{"formula": "Mg substituting for Cu in amorphous Cu50Ta50", "case": "mean over sites", "xc": "PBEsol on r²SCAN geometries", "remark": "not checked against measurements; a learned potential made the glass; only 1 site gave a value; sites were chosen for an easy hop of the host's atom", "vacancy-mediated migration barrier into an adjacent Cu vacancy [eV]": 0.81}